{"formula": "substitutional Mg at the Sc site 2.6 Å below the Al/Sc-terminated Al3Sc(111) surface", "xc": "BEEF-vdW on rescaled rev-vdW-DF2 geometries", "remark": "the same calculation in rev-vdW-DF2 missed its lab check on pure metals", "E_sub (Mg replacing Sc, solid Mg and Sc as references) [eV]": 1.77, "seg. energy (ref. like site at depth 4.9 Å, negative favors this site) [eV]": -0.38}
{"formula": "Pt substituting for one Al atom in the top layer of Al/Ir-terminated IrAl(110)", "xc": "r2SCAN+rVV10 on rescaled rev-vdW-DF2 geometries", "remark": "the same calculation in rev-vdW-DF2 missed its lab check on pure metals", "E_sub (Pt replacing Al, solid Pt and Al as references) [eV]": 2.44, "seg. energy (ref. like site at depth 4.4 Å, negative favors this site) [eV]": -1.42}
{"formula": "substitutional As at the Ni site 4.2 Å below the Al/Ni-terminated NiAl(110) surface", "xc": "r2SCAN+rVV10 on rescaled rev-vdW-DF2 geometries", "remark": "the same calculation in rev-vdW-DF2 missed its lab check on pure metals", "reaction energy for substituting As for Ni, consuming AsH3(g) and releasing 3/2 H2(g) and ferromagnetic Ni(s) [eV]": 2.25}
{"formula": "substitutional Ti at the Si site 4.9 Å below the Ni/Si-terminated NiSi(111) surface", "case": "axes b < a < c", "xc": "r2SCAN+rVV10 on rescaled rev-vdW-DF2 geometries", "remark": "the same calculation in rev-vdW-DF2 missed its lab check on pure metals", "E_sub (Ti replacing Si, solid Ti and Si as references) [eV]": 0.51}
{"formula": "one Sn-for-Si substitution 1.4 Å deep in NiSi2(111) with Si termination", "xc": "r2SCAN+rVV10 on rescaled rev-vdW-DF2 geometries", "remark": "the same calculation in rev-vdW-DF2 missed its lab check on pure metals; metastable, as the impurity lies lower away from the site", "substitution energy referenced to solid α-Sn and solid Si [eV]": 1.60, "seg. energy (ref. like site at depth 4.6 Å, negative favors this site) [eV]": 0.20}
{"formula": "Si in place of one Mo atom 4.6 Å below the Mo(100) surface", "xc": "rev-vdW-DF2", "remark": "this method missed its lab check on pure metals", "E_sub (Si replacing Mo, solid Si and Mo as references) [eV]": -0.06}
{"formula": "Si in place of one Mo atom 2.3 Å below the Mo/Si-terminated tetragonal MoSi2(110) surface", "case": "Si relaxes off the site", "xc": "r2SCAN+rVV10 on rescaled rev-vdW-DF2 geometries", "remark": "the same calculation in rev-vdW-DF2 missed its lab check on pure metals; metastable, as a structure with a displaced host atom lies lower", "E_sub (Si replacing Mo, solid Si and Mo as references) [eV]": 4.12, "seg. energy (ref. like site at depth 4.6 Å, negative favors this site) [eV]": -0.93}
{"formula": "Si-terminated MnP-type RhSi(011) with one Si atom replaced by O at a depth of 1.4 Å", "case": "axes b < a < c, O relaxes off the site", "xc": "RPBE on rescaled rev-vdW-DF2 geometries", "remark": "the same calculation in rev-vdW-DF2 missed its lab check on pure metals", "E_sub (O from H2O(g) − H2(g), Si to Si(s)) [eV]": 3.00, "seg. energy (ref. like site at depth 4.2 Å, negative favors this site) [eV]": -1.10}
{"formula": "Ga incorporated at one Si lattice site in the surface plane of CoSi(100) with mixed Co–Si termination", "xc": "BEEF-vdW on rescaled rev-vdW-DF2 geometries", "remark": "the same calculation in rev-vdW-DF2 missed its lab check on pure metals; the clean slab may be magnetic", "substitution energy E_sub with GaH3 gas minus 3/2 H2 as the Ga reservoir and solid Si as the Si reservoir [eV]": -1.08}
{"formula": "P in place of one Al atom in the top plane of the Al-terminated Al3Ta(110) surface", "xc": "r2SCAN+rVV10 on rescaled rev-vdW-DF2 geometries", "remark": "the same calculation in rev-vdW-DF2 missed its lab check on pure metals", "substitution energy E_sub with PH3 gas minus 3/2 H2 as the P reservoir and solid Al as the Al reservoir [eV]": -0.43, "seg. energy (ref. like site at depth 5.3 Å, negative favors this site) [eV]": -1.11}
{"formula": "Ru on Pd's site in amorphous Pd80Si20", "case": "mean over sites", "xc": "r2SCAN meta-GGA", "remark": "not checked against measurements; a learned potential made the glass", "substitution energy relative to bulk Ru and bulk Pd [eV]": 1.23}
{"formula": "one Mg-for-Al substitution 1.1 Å deep in Al3Ti(110) with Al termination", "xc": "rev-vdW-DF2", "remark": "this method missed its lab check on pure metals", "E_sub (Mg replacing Al, solid Mg and Al as references) [eV]": 0.90, "seg. energy (ref. like site at depth 4.0 Å, negative favors this site) [eV]": -0.12}
{"formula": "phosphorus in place of an tungsten atom in amorphous W2N", "case": "mean over sites", "xc": "RPBE on r2SCAN geometries", "remark": "not checked against measurements; a learned potential made the glass", "substitution energy relative to bulk P and bulk W [eV]": -0.43}
{"formula": "one ruthenium atom incorporated on the zirconium sublattice of ZrSi2 at 1.1 Å below the silicon-terminated (021) face", "case": "axes c < a < b", "xc": "r2SCAN+rVV10 on rescaled rev-vdW-DF2 geometries", "remark": "the same calculation in rev-vdW-DF2 missed its lab check on pure metals", "E_sub (Ru replacing Zr, solid Ru and Zr as references) [eV]": 1.32, "seg. energy (ref. like site at depth 4.6 Å, negative favors this site) [eV]": -1.54}
{"formula": "single Al dopant replacing a host atom 3.8 Å under the Ir(100) surface", "xc": "RPBE on rescaled rev-vdW-DF2 geometries", "remark": "the same calculation in rev-vdW-DF2 missed its lab check on pure metals; the real surface reconstructs, unlike this one", "E_sub (Al replacing Ir, solid Al and Ir as references) [eV]": -1.31}
{"formula": "Ga in place of one Si atom in the top plane of the Si-terminated tetragonal WSi2(112) surface", "xc": "BEEF-vdW on rescaled rev-vdW-DF2 geometries", "remark": "the same calculation in rev-vdW-DF2 missed its lab check on pure metals", "substitution energy E_sub with GaH3 gas minus 3/2 H2 as the Ga reservoir and solid Si as the Si reservoir [eV]": -1.73, "seg. energy (ref. like site at depth 4.4 Å, negative favors this site) [eV]": -1.11}
{"formula": "single Ru dopant replacing a host atom 3.9 Å under the Pd(100) surface", "xc": "BEEF-vdW on rescaled rev-vdW-DF2 geometries", "remark": "the same calculation in rev-vdW-DF2 missed its lab check on pure metals", "E_sub (Ru replacing Pd, solid Ru and Pd as references) [eV]": 0.53}
{"formula": "single I dopant replacing a host atom 4.6 Å under the Nb(110) surface", "xc": "rev-vdW-DF2", "remark": "this method missed its lab check on pure metals", "formation energy of substitutional I on the Nb site relative to HI(g) − 1/2 H2(g) and Nb(s) [eV]": 0.85}
{"formula": "I in place of one Co atom in the top plane of the ferromagnetic Co(0001) surface", "case": "I relaxes off the site", "xc": "rev-vdW-DF2", "remark": "this method missed its lab check on pure metals", "substitution energy with I referenced to HI(g) − ½ H2(g) and Co to ferromagnetic bulk Co [eV]": -1.30, "seg. energy (ref. like site at depth 4.0 Å, negative favors this site) [eV]": -4.11}
{"formula": "single In dopant replacing a host atom 1.8 Å under the Rh(100) surface", "xc": "r2SCAN+rVV10 on rescaled rev-vdW-DF2 geometries", "remark": "the same calculation in rev-vdW-DF2 missed its lab check on pure metals", "substitution energy E_sub with InH3 gas minus 3/2 H2 as the In reservoir and solid Rh as the Rh reservoir [eV]": -2.45, "seg. energy (ref. like site at depth 3.7 Å, negative favors this site) [eV]": -0.07}
{"formula": "single substitutional N impurity in the surface plane of Ti(0001)", "case": "N relaxes off the site", "xc": "BEEF-vdW on rescaled rev-vdW-DF2 geometries", "remark": "the same calculation in rev-vdW-DF2 missed its lab check on pure metals; magnetic, but relaxed without spin", "substitution energy E_sub with NH3 gas minus 3/2 H2 as the N reservoir and solid Ti as the Ti reservoir [eV]": -1.55, "seg. energy (ref. like site at depth 4.5 Å, negative favors this site) [eV]": -1.32}
{"formula": "I in place of one N atom in the top plane of the N-terminated ε-TaN(10-11) surface", "case": "I relaxes off the site", "xc": "RPBE on rescaled rev-vdW-DF2 geometries", "remark": "the same calculation in rev-vdW-DF2 missed its lab check on pure metals; metastable, as the impurity lies lower away from the site", "substitution energy (I taken from gaseous HI minus ½ H2, N returned to gaseous NH3 minus 3/2 H2) [eV]": -0.30, "seg. energy (ref. like site at depth 4.8 Å, negative favors this site) [eV]": -10.71}
{"formula": "tin substituted for one aluminum atom 5.5 Å beneath the aluminum-terminated (110) surface of gamma TiAl", "case": "indices of the four-atom cell", "xc": "BEEF-vdW on rescaled rev-vdW-DF2 geometries", "remark": "the same calculation in rev-vdW-DF2 missed its lab check on pure metals", "substitution energy referenced to solid α-Sn and solid Al [eV]": 0.45}
{"formula": "O substituting for one Al atom in the top layer of Al/Rh-terminated RhAl(110)", "case": "O relaxes off the site", "xc": "r2SCAN+rVV10 on rescaled rev-vdW-DF2 geometries", "remark": "the same calculation in rev-vdW-DF2 missed its lab check on pure metals; metastable, as the impurity lies lower away from the site", "E_sub (O from H2O(g) − H2(g), Al to Al(s)) [eV]": 3.09, "seg. energy (ref. like site at depth 4.3 Å, negative favors this site) [eV]": -2.44}